First-principles data

Compound	Space group	Theory	Remark	Result
hafnium tungsten silicide (HfWSi)	Pnma	r2SCAN, for the best-conducting or the mean polarisation	above a zero of ε1 at 1.45 eV that is too damped to count	lowest plasmon energy ħω_p (highest-conductivity or averaged polarization) 21.53 eV
SbTe2	P-3m1	r2SCAN	-	r.m.s. velocity on the Fermi surface 10.69 10⁵ m/s; plasma frequency along the a axis 6.95 eV; b-axis plasma frequency 6.95 eV; plasma frequency ω_p along c 8.13 eV
intermetallic AgIn	Pm-3m	r2SCAN	-	mean atomic volume 21 Å³ per atom
double perovskite TaScSr2O6	P21/c	DD-RSH-CAM with spin-orbit coupling	-	computed energy band gap 6.4 eV